Within r²SCAN, Pa2GeAs3 (space group P-4m2) is found to have a Bader partial charge averaged over Pa sites of 1.78 e, a Bader partial charge averaged over Ge sites of -0.35 e and a Bader partial charge averaged over As sites of -1.07 e.

Within HSE, C32H28Cl2CuN4 (space group P-1) is found to have a largest magnitude of the magnetisation integrated over one Cu-centred atomic sphere of 0.66 μ_B.

Within r²SCAN, La3Mg3Ir2Pt (space group P-62m) is found to have an average Bader volume per La atom of 22.6 Å³, an average Bader volume per Mg atom of 7.6 Å³, an average Bader volume per Ir atom of 35.5 Å³ and an average Bader volume per Pt atom of 42.9 Å³.

La2PtAl3 (space group P63/mmc) was studied in r²SCAN, where its intraband plasma frequency equals 3.45 eV, its Fermi velocity v_F (rms) equals 3.89 ×10⁵ m/s, its ρλ equals 17.4 ×10⁻¹⁶ Ω m², its min. plasma freq. equals 3.07 eV, its highest plasma frequency ω_p in any direction equals 4.10 eV and its product of bulk resistivity and mean free path (ρ_0λ) along the optimal axis equals 11.9 ×10⁻¹⁶ Ω m².